DFT results

Q: What does r²SCAN give for a neutral N vacancy (site 4 of 8) in In6GaAlN8 (Cm) (32-atom cell, from the pure elements)?
A: The defect formation energy is 2.4 eV.

Q: What does r²SCAN give for a neutral Sc vacancy (site 3 of 3) in Y2Sc5InN8 (C2/m) (32-atom cell, from the pure elements)?
A: The defect formation energy is 9.6 eV.

Task: estimate the r²SCAN result for Be replacing Ga (Be<sub>Ga</sub>) in chalcopyrite copper gallium diselenide (1-in-10 replacement).
Answer: substitution energy 0.0 eV

Q: What does PBEsol give for tetragonal SrIr<sub>2</sub>In<sub>2</sub> (P4/nmm) (remark: without LO-TO splitting)?
A: The top optical phonon is 207 cm-1.

Q: What does r²SCAN give for the (001) surface of RbZnI3 (C2/m) (5.8 Å film)?
A: The ionization energy is 6.2 eV.

Q: What does HSE06 give for monoclinic LuSc<sub>3</sub>H<sub>4</sub>O<sub>4</sub>Se<sub>4</sub> (Cm)?
A: The calculated band gap is 2.5 eV.

Task: estimate the PBEsol result for the (100) surface plane of tetragonal ZrTiSn (I4/mmm) (5.9 Å thick film).
Answer: mean distance to the nearest neighbour 2.831 Å, distance between the film's outermost nuclei 4.241 Å and shortest distance between two atoms 2.718 Å

Q: What does PBEsol give for CaCdO4SnZn (Pm)?
A: The energy of formation is -1.7 eV/atom.

Task: estimate the PBEsol result for a neutral vacant Ba site (Va<sub>Ba</sub>) in tetragonal BaAgAl<sub>3</sub> (I4mm) (25-atom simulation cell).
Answer: density of states within about 0.4 eV of the Fermi level 0.470 states/eV per atom

Task: estimate the PBEsol+DMFT result for the (001) surface plane of monoclinic Co<sub>2</sub>PtNi<sub>8</sub> (C2/m) (5.4 Å thick film).
Answer: largest lasting moment of a d shell in the paramagnet 1.725 μB, largest instantaneous moment of a d shell 1.911 μB and mass enhancement of the quasiparticles 3.899

Task: estimate the PBEsol result for orthorhombic LiMgCu<sub>12</sub>Al<sub>2</sub> (Imm2).
Answer: density of states within about 0.4 eV of the Fermi level 0.277 states/eV per atom and energy of mixing from MgCu6Al and LiCu6Al in the P-6m2 structure 0.250 meV/atom

Q: What does r2SCAN+SOC give for Mg replacing Zn (Mg<sub>Zn</sub>) in monoclinic LaZnC (C2/m) (1-in-8 replacement)?
A: The density of states within about 0.4 eV of the Fermi level is 0.648 states/eV per atom.

Task: estimate the r²SCAN result for Ti replacing vanadium (Ti<sub>V</sub>) (site 1 of 2) in cubic Zr<sub>3</sub>V<sub>3</sub>C (Fd-3m) (1-in-12 replacement).
Answer: density of states within about 0.4 eV of the Fermi level 1.268 states/eV per atom

Q: What does HISS give for Zn replacing Cu (Zn<sub>Cu</sub>) in rhombohedral YCuF<sub>6</sub> (R-3) (1-in-4 replacement) (remark: doubtful: it relaxed to a cell whose proportions differ from the given one's by over 8%)?
A: The calculated widest gap near the Fermi level is 5.087 eV, the calculated gap between filled and empty levels is 0.000 eV, the net spin moment of the cell is 7 μB and the largest spin moment on one atom is 1.414 μB.

Q: What does PBEsol give for tetragonal Nb<sub>2</sub>FePd (P4/mmm)?
A: The energy of formation is -0.2 eV/atom.

Task: estimate the MACE-MPA-0 (machine-learned potential) result for Te replacing I (Te<sub>I</sub>) (1-fold site) in rhombohedral AgTl<sub>2</sub>I<sub>3</sub> (R-3) (1-in-18 replacement).
Answer: substitution energy 1.5 eV

Q: What does PET-MAD-S 1.6 (machine-learned potential) give for Pd3AuCu2Sn8 (Pm)?
A: The volume is 21 Å³/atom.

Task: estimate the MGGAC result for the (11-20) surface plane of hexagonal BaPtTe (P6<sub>3</sub>/mmc) (9.2 Å thick film).
Answer: ionization energy 3.3 eV

Task: estimate the PET-OMAD-S (machine-learned potential) result for rhombohedral CaNiO<sub>3</sub> (R-3c).
Answer: elastic constant C11 240.5 GPa, elastic constant C12 190.6 GPa, elastic constant C13 111.8 GPa, elastic constant C33 247.7 GPa and elastic constant C44 -45.11 GPa

Q: What does rev-vdW-DF2 give for the (101) surface plane of tetragonal Sr<sub>2</sub>Cu (I4/mcm) (5.1 Å thick film) (remark: doubtful: it includes the strain energy of another functional's geometry)?
A: The surface energy is 0.5 J/m2.

Q: What does LDA give for tetragonal YZrZn<sub>2</sub> (P4/mmm) (remark: doubtful: it includes the strain energy of another functional's geometry)?
A: The energy of formation is -0.3 eV/atom.

Task: estimate the r²SCAN result for the (11-20) surface plane of trigonal RbLiRhF<sub>6</sub> (P312) (5.3 Å thick film).
Answer: net moment 0.1 μB/atom

Task: estimate the r²SCAN result for the (010) surface plane of orthorhombic Y<sub>2</sub>Au (Pnma) (14.7 Å thick film).
Answer: density of states within about 0.2 eV of the Fermi level 1.001 states/eV per atom

Task: estimate the r²SCAN result for cubic V<sub>3</sub>Fe (Pm-3n).
Answer: density of states within about 0.4 eV of the Fermi level 0.780 states/eV per atom